Computed values

crystal  symmetry  case  theory  result
InCuS  Cmme  -  DFT-LDA  density of states at the Fermi level 0.219 states/eV per atom
VW  Cmmm  +1% biaxial strain in the (001) plane  DFT (PBE)  density of states at the Fermi level 0.888 states/eV per atom; mean Fermi velocity 5.012 10⁵ m/s; mean in-plane stress, positive in tension 3.662 GPa
Ga2PSb  R3m  -  DFT (PBE)  density of states at the Fermi level 0.021 states/eV per atom
In2SbBi  P4mm  pressure: 1.5 GPa  LAK  density of states at the Fermi level 0.268 states/eV per atom